Task: estimate the HSE06 on r²SCAN geometries result for a Ga atom (bonded to 4 O; 2.75 Å from the defect) (the higher in coupling of 2 such) at interstitial H (charge -1; as a hydroxyl; nearest metals Zn at 2.2 Å, Ga at 2.6 Å, Ga at 2.7 Å, Ga at 2.8 Å and Ga at 2.9 Å) in amorphous Ga-Zn-O with Ga:Zn = 5:1 (remark: such values missed their lab check; a learned potential made the glass; metals trap two of the electrons; includes a lasting rearrangement of the glass).
Answer: ⁷¹Ga QCC (C_Q) 19.2 MHz

Task: estimate the LAK on r²SCAN geometries result for a Ga atom (bonded to 5 O; 2.73 Å from the defect) at interstitial H (charge -1; as H on metal; nearest metals In at 1.7 Å, Ga at 2.7 Å, In at 2.8 Å, Ga at 2.8 Å and Ga at 3.4 Å) in amorphous In-Ga oxide (In:Ga = 1:1) (remark: such values missed their lab check; a learned potential made the glass; usually not the lowest form at this charge).
Answer: ⁷¹Ga QCC (C_Q) 16.1 MHz

Q: What does r2SCAN give for a Ga atom (bonded to 4 O; 3.61 Å from the defect) at an O vacancy with one H 2.2 Å away (charge -1; as H on metal; the missing O was bonded to 3 Ga; the metals nearest to the vacant site are Ga at 1.5 Å, Ga at 1.6 Å, Ga at 2.2 Å, In at 3.2 Å and Ga at 3.4 Å) in amorphous In-Ga-O with In:Ga = 1:5 (remark: such values missed their lab check; a learned potential made the glass; metals trap two of the electrons, and in HSE06 such forms are almost never as stable as charge +1)?
A: The ⁷¹Ga QCC (C_Q) is 23.3 MHz and the η (EFG) is 0.70.

Q: What does r²SCAN with semicore states give for a Ga atom (bonded to 4 O at 1.83 to 1.93 Å) (the lower in coupling of 2 such) in amorphous phase of In-Ga-Zn-O with 2:3:1 cation stoichiometry (defect-free, quenched sample 4) (remark: such values missed their lab check; a learned potential made the glass; the sign means little, as η is near 1)?
A: The ⁷¹Ga QCC (C_Q) is -16.4 MHz.

Task: estimate the r2SCAN result for a Ga atom (bonded to 5 O; 3.77 Å from the defect) at an O vacancy (charge +2; the missing O was bonded to 2 Ga and 1 Zn; nearest metals Ga at 1.6 Å, Ga at 2.4 Å, Zn at 2.7 Å, Ga at 3.0 Å and Ga at 3.5 Å) in amorphous In-Ga-Zn oxide (In:Ga:Zn = 1:4:1) (remark: such values missed their lab check; a learned potential made the glass; includes a lasting rearrangement of the glass).
Answer: ⁷¹Ga QCC (C_Q) -11.7 MHz and η (EFG) 0.73

Task: estimate the LAK on r²SCAN geometries result for a Ga atom (bonded to 4 O at 1.76 to 1.95 Å) in amorphous In-Ga-O with In:Ga = 2:1 (defect-free, quenched sample 7) (remark: such values missed their lab check; a learned potential made the glass).
Answer: ⁷¹Ga QCC (C_Q) -26.9 MHz

Task: estimate the HSE06 on r²SCAN geometries result for a Ga atom (bonded to 4 O; 3.09 Å from the defect) at interstitial H (charge +1; as a hydroxyl; nearest metals Zn at 2.3 Å, Ga at 2.5 Å, Ga at 2.6 Å, Zn at 2.7 Å and Ga at 3.1 Å) in amorphous phase of In-Ga-Zn-O with 1:3:6 cation stoichiometry (remark: such values missed their lab check; a learned potential made the glass).
Answer: ⁷¹Ga QCC (C_Q) 16.6 MHz

Q: What does r2SCAN give for a Ga atom (bonded to 4 O; 2.88 Å from the defect) at an O vacancy holding one H (charge -1; as H on metal; the missing O was bonded to 3 Ga; nearest metals Ga at 1.6 Å, In at 2.2 Å, Ga at 2.3 Å, Ga at 2.9 Å and Ga at 3.4 Å) in amorphous In-Ga-O with In:Ga = 1:2 (remark: such values missed their lab check; a learned potential made the glass; metals trap two of the electrons, and in HSE06 such forms are almost never as stable as charge +1)?
A: The ⁷¹Ga QCC (C_Q) is 14.7 MHz and the η (EFG) is 0.69.

Q: What does r2SCAN give for a Ga atom (bonded to 4 O; 3.24 Å from the defect) at an O vacancy holding two H (charge 0; as two H on metals; the missing O was bonded to 1 Ga and 2 Zn; nearest metals Ga at 1.9 Å, Zn at 1.9 Å, Zn at 2.1 Å, Zn at 3.1 Å and Ga at 3.3 Å) in amorphous phase of In-Ga-Zn-O with 1:1:2 cation stoichiometry (remark: such values missed their lab check; a learned potential made the glass)?
A: The ⁷¹Ga QCC (C_Q) is -6.9 MHz and the η (EFG) is 0.12.

Task: estimate the LAK on r²SCAN geometries result for a Ga atom (bonded to 4 O; 2.96 Å from the defect) at interstitial H (charge -1; as a hydroxyl; nearest metals Ga at 2.5 Å, Zn at 2.6 Å, Ga at 2.7 Å, Zn at 2.7 Å and Zn at 2.9 Å) in amorphous Ga-Zn oxide (Ga:Zn = 2:1) (remark: such values missed their lab check; a learned potential made the glass; metals trap two of the electrons; includes a lasting rearrangement of the glass).
Answer: ⁷¹Ga QCC (C_Q) 21.0 MHz

Task: estimate the r²SCAN with semicore states result for a Ga atom (bonded to 4 O at 1.85 to 1.87 Å) in amorphous phase of In-Ga-Zn-O with 1:3:2 cation stoichiometry (defect-free, quenched sample 8) (remark: such values missed their lab check; a learned potential made the glass).
Answer: ⁷¹Ga QCC (C_Q) -11.7 MHz

Q: What does r2SCAN give for a Ga atom (with a share of the trapped electrons; neighbours O at 1.87, 1.89 and 1.90 Å; nearest metal Ga at 2.54 Å; 1.51 Å from the defect) at an O vacancy (charge 0; the missing O was bonded to 3 Ga; nearest metals Ga at 1.5 Å, Ga at 1.9 Å, Ga at 2.1 Å, Zn at 3.2 Å and Zn at 3.6 Å) in amorphous Ga-Zn-O with Ga:Zn = 1:1 (remark: such values missed their lab check; a learned potential made the glass; includes a lasting rearrangement of the glass)?
A: The ⁷¹Ga QCC (C_Q) is -13.3 MHz and the η (EFG) is 0.59.

Task: estimate the LAK on r²SCAN geometries result for a Ga atom (bonded to 4 O; 2.84 Å from the defect) at interstitial H (charge -1; as H on metal; nearest metals Ga at 1.5 Å, Ga at 2.5 Å, Ga at 2.8 Å, Ga at 3.0 Å and Ga at 3.2 Å) in Ga$_{2}$O$_{3}$ in the amorphous phase (remark: such values missed their lab check; a learned potential made the glass; usually not the lowest form at this charge; includes a lasting rearrangement of the glass).
Answer: ⁷¹Ga QCC (C_Q) 14.1 MHz

Q: What does HSE06 on r²SCAN geometries give for a Ga atom (bonded to 5 O; 3.84 Å from the defect) at an O vacancy holding one H (charge -1; as H on metal; the missing O was bonded to 1 In, 1 Ga and 1 Zn; nearest metals Ga at 1.8 Å, Zn at 1.9 Å, Zn at 2.5 Å, In at 2.7 Å and Ga at 3.6 Å) in amorphous phase of In-Ga-Zn-O with 2:1:2 cation stoichiometry (remark: such values missed their lab check; a learned potential made the glass; it may ionize in a larger cell; metals trap two of the electrons, and in HSE06 such forms are almost never as stable as charge +1)?
A: The ⁷¹Ga QCC (C_Q) is -21.4 MHz.

Task: estimate the LAK on r²SCAN geometries result for a Ga atom (bonded to 4 O; 3.62 Å from the defect) at an O vacancy (charge +2; the missing O was bonded to 4 Zn; nearest metals Zn at 1.9 Å, Zn at 2.1 Å, Zn at 2.4 Å, Zn at 3.0 Å and Zn at 3.3 Å) in amorphous Ga-Zn-O with Ga:Zn = 1:2 (remark: such values missed their lab check; a learned potential made the glass).
Answer: ⁷¹Ga QCC (C_Q) 18.6 MHz

Q: What does LAK on r²SCAN geometries give for a Ga atom (bonded to 4 O; 3.81 Å from the defect) at an O vacancy with one H 2.9 Å away (charge -1; as H on metal; the missing O was bonded to 1 In, 1 Ga and 2 Zn; the metals nearest to the vacant site are Ga at 1.7 Å, In at 1.9 Å, Zn at 2.2 Å, Zn at 2.3 Å and In at 3.6 Å) in amorphous phase of In-Ga-Zn-O with 3:2:1 cation stoichiometry (remark: such values missed their lab check; a learned potential made the glass; it may ionize in a larger cell; metals trap two of the electrons, and in HSE06 such forms are almost never as stable as charge +1; the sign means little, as η is near 1)?
A: The ⁷¹Ga QCC (C_Q) is -11.5 MHz.

Task: estimate the HSE06 on r²SCAN geometries result for a Ga atom (bonded to 4 O; 3.24 Å from the defect) at interstitial H (charge -1; as H on metal; nearest metals Ga at 1.5 Å, Ga at 2.7 Å, Ga at 2.8 Å, Ga at 3.2 Å and Zn at 3.3 Å) in amorphous InGaZnO4 of low density (5.53 g/cm³) (remark: such values missed their lab check; a learned potential made the glass; usually not the lowest form at this charge; includes a lasting rearrangement of the glass).
Answer: ⁷¹Ga QCC (C_Q) 17.2 MHz

Q: What does HSE06 on r²SCAN geometries give for a Ga atom (bonded to 4 O; 2.46 Å from the defect) at interstitial H (charge +1; as a hydroxyl; nearest metals Ga at 2.4 Å, Ga at 2.5 Å, In at 2.6 Å, Ga at 2.7 Å and In at 3.0 Å) in amorphous phase of In-Ga-Zn-O with 1:2:1 cation stoichiometry (remark: such values missed their lab check; a learned potential made the glass)?
A: The ⁷¹Ga QCC (C_Q) is 16.1 MHz.